According to HSE06, an interstitial molybdenum atom (Moᵢ) in ordered Mg₀.₁₂₅Zn₀.₈₇₅Se (space group F-43m) (alloy with an ordered atomic arrangement) (remark: a lower state may be missing; less sure for a partly filled d or f shell; the host's gap may be too narrow; this method missed its lab check) has a transition level above valence band (+3/+2) of 0.69 eV, a transition level below conduction band (+3/+2) of 1.81 eV, a transition level above valence band (+2/+1) of 1.43 eV, a transition level below conduction band (+2/+1) of 1.07 eV, a transition level above valence band (+1/0) of 2.27 eV and a transition level below conduction band (+1/0) of 0.23 eV. At the r2SCAN ΔSCF on r2SCAN+rVV10 geometries level, an O atom (in C2CoNO3; bonded to C; O-C 1.14 Å) of reacted Co(CO)3(NO) (split into C2CoNO3 (on Ir) and CO (on Ir)) on pristine iridium (111) substrate (0.98 nm⁻² coverage) (remark: not checked against measurements; other products may be lower; a charge-transfer final state, so the main line may lie higher) shows a core-level O 1s binding-energy shift (relative to O bonded to C in gaseous Co(CO)3(NO), after adding the adsorbate-free surface's work function) of -2.35 eV and a final-state (screening) part of the O 1s shift (relative to O bonded to C in gaseous Co(CO)3(NO), after adding the adsorbate-free surface's work function) of -2.53 eV. At the r2SCAN level, an O atom (neighbours Zn at 1.98 Å (which has 4 O), Zn at 1.98 Å (4 O), Zn at 2.07 Å (4 O), In at 2.17 Å (5 O); 2.45 Å from the defect) at an O vacancy holding one H (charge +1; as H on metal; the missing O was bonded to 2 In and 2 Zn; nearest metals In at 1.8 Å, In at 2.1 Å, Zn at 2.4 Å, Zn at 2.7 Å and Zn at 2.9 Å) in amorphous InGaZnO_x (In/Ga/Zn molar ratio 5/1/6) (remark: such values missed their lab check; a learned potential made the glass; includes a lasting rearrangement of the glass) shows a quadrupole coupling C_Q of ¹⁷O of 2.47 MHz and a field-gradient asymmetry η of 0.49. At the HSE06 on r2SCAN geometries level, an O atom (of a hydroxyl; neighbours Zn at 1.90 Å (which has 4 O), In at 2.14 Å (5 O); H at 0.972 Å; 0.97 Å from the defect) at interstitial H (charge +1; as a hydroxyl; nearest metals Zn at 2.5 Å, In at 2.7 Å, Zn at 3.0 Å, Zn at 3.1 Å and Ga at 3.4 Å) in InGaZnO₄ in a low-density amorphous state at 5.24 g/cm³ (remark: such values missed their lab check; a learned potential made the glass; includes a lasting rearrangement of the glass) shows a quadrupole coupling C_Q of ¹⁷O of 7.41 MHz and a field-gradient asymmetry η of 0.67. According to PBEsol on HSE06 geometries, the zirconium-silicon pair (Zr_Y–Si_Y) in bixbyite Y₂O₃ (q = +1, S = 1/2, 6-fold and 6-fold coordinated Y sites with mean O–Y distances of 2.28 and 2.28 Å, approximate C1 symmetry) (remark: this charge is never the stable one) has a net spin on all the O atoms of 0.36 electrons, a net spin on all the Si atoms of 0.01 electrons, a net spin on all the Y atoms of 0.24 electrons and a net spin on all the Zr atoms of 0.39 electrons. At the PBEsol (partly with r2SCAN force constants) + T-matrix and Boltzmann transport level, an interstitial aluminum atom (Alᵢ) in β-Ga₂O₃ (space group C2/m) (q = +3, n_def = 1 × 10²⁰ cm⁻³, no scattering by free carriers) (remark: the same calculation in r2SCAN missed its lab check on dopants that give free carriers; the defect's scattering is probably a little low) shows a mean phonon-defect scattering rate (1.5 THz) of 16 ns⁻¹, a mean phonon-defect scattering rate (2 THz) of 120 ns⁻¹, a mean phonon-defect scattering rate (3 THz) of 190 ns⁻¹, a mean phonon-defect scattering rate (4 THz) of 160 ns⁻¹ and a mean phonon-defect scattering rate (6 THz) of 210 ns⁻¹. At the r2SCAN with half a core hole level, an O atom (neighbours Ga at 1.81 Å (which has 4 O), Ga at 1.85 Å (4 O), Zn at 1.93 Å (4 O)) in amorphous Ga-Zn oxide (Ga:Zn = 2:1) (defect-free, quenched sample 1, 1 eV broadening, energy scale calibrated to ZnO's measured peak) (remark: such values missed their lab check; a learned potential made the glass) shows an onset of the O K-edge absorption (where the cross-section reaches 0.25 Mb) of 533.29 eV, a centroid of the O K-edge absorption (over 528 to 548 eV) of 539.51 eV, a peak energy of the O K-edge absorption (1st of 2 peaks) of 537.9 eV and a peak energy of the O K-edge absorption (2nd of 2 peaks) of 545.7 eV. According to r2SCAN+rVV10, the etch step *AlBr + HBr(g) → *AlBr-Br + H (on 1 N), where Br is shared with Al (HBr splitting its H-Br bond; once the site has reacted with 1 HBr) on pristine AlN(10-10) (simulation cell of 0.93 nm²) has a highest occupied level of the slab (before the step, relative to vacuum) of -6.24 eV and a lowest unoccupied level of the slab (before the step, relative to vacuum) of -3.27 eV.